| Compound | Symmetry | System | Method | Remark | Lowest eigenvalue of the elastic dipole tensor in charge state -1, with the Fermi level at the VBM (positive for lattice expansion) [eV] | Second-largest principal value of the elastic dipole tensor Pij at q = -1 with the Fermi level at the valence band edge (positive sign for expansion) [eV] | Maximum eigenvalue of the elastic dipole tensor Pij for q = -1 and EF = E_VBM (positive = expansive) [eV] |
|---|---|---|---|---|---|---|---|
| monoclinic zirconium dioxide | P21/c | In_Zr, ground-state structure at each charge state q | DD-r²SCAN | not checked against measurements | 2.1 | 2.1 | 6.6 |